Computed values

compound  space group  functional  remark  result
C22H24O16Sm2  P-1  r2SCAN+rVV10 shifted to the HSE06 gap  4f levels left out  lowest photon energy with direct absorption coefficient α_dir ≥ 1 μm⁻¹ 4.65 eV; calculated E_onset − E_g 0.11 eV; lowest photon energy with direct absorption coefficient α_dir ≥ 10 μm⁻¹ 4.68 eV; α at 589 nm (direct transitions only) 0.00 per μm; theoretical maximum power conversion efficiency of a 0.5 μm thick solar cell from direct absorption 0.0 %
CoRuGaGe  F-43m, no. 216  r2SCAN  metallic, and in good metals electrons carry most of the heat  carrier thermal conductivity at 300 K according to the Wiedemann–Franz law 36 W/(m K); Pugh's ratio B/G 4.05; compressional wave velocity 5.15 km/s; S-wave velocity V_S 2.22 km/s; average elastic wave velocity v_m 2.51 km/s; T_Debye 319 K; minimum lattice thermal conductivity 0.98 W/(m K)